Simulation summary

Calculations on an I atom (bonded to Hf, and to Al of the surface) of intact adsorbed HfI4 on amorphous Al2O3 surface with OH at an areal density of 7.2 nm⁻² (surface concentration Γ = 0.90 nm⁻²) with PBEsol ΔSCF on r2SCAN+rVV10 geometries (remark: its lab check passed, but had no case like this; one small patch, and a learned potential made the glass; the surface is metastable, as it has a lower form; a bond of the surface opens) yield an I 3d5/2 core-level binding energy (CLBE, from the surface's pre-adsorption vacuum level, aligned to one measured peak) of 624.01 eV.